Computed values

Within MACE-MPA-0+D3(BJ) (machine-learned potential), a neutral Br vacancy (site 2 of 2) in CsCuBr3 [I4/mmm] (30-atom cell, from the pure elements) is found to have a formation energy of 1.07 eV.

Within PBEsol, tetragonal ZrMnPt2 [I4/mmm, no. 139] (remark: without LO-TO splitting) is found to have a highest-frequency Γ mode without LO–TO splitting of 235 cm⁻¹.

Within r2SCAN, the (100) surface of Sc2S2Se [Immm] (11.1 Å film) is found to have an electron affinity (EA) of 3.90 eV.

Within HISS, orthorhombic In2MnTeO8 [Cmmm, no. 65] is found to have a computed E_gap of 2.81 eV.

the (110) cubic MgScGa surface [F-43m, no. 216] (d_slab = 6.8 Å) was studied in HSE06, where its valence band maximum below the vacuum level equals 4.06 eV.

Within r²SCAN+rVV10, the (11-20) trigonal CsYMnBr6 surface [P312, no. 149] (d_slab = 10.5 Å) is found to have a maximum local spin moment of 4.597 Bohr magnetons.

A neutral aluminum-on-silver antisite (site 3 of 3) in tetragonal Ag5Al [P4/mmm, no. 123] (24-atom simulation cell, Ag-rich chemical potentials) was studied in PET-OMat-S (machine-learned potential), where its formation energy equals -0.02 eV.

Within PBEsol, the (110) tetragonal Mn3FeNi2 surface [P4/mmm, no. 123] (d_slab = 8.1 Å) (remark: doubtful) is found to have a net spin moment of 1.73 μ_B/atom.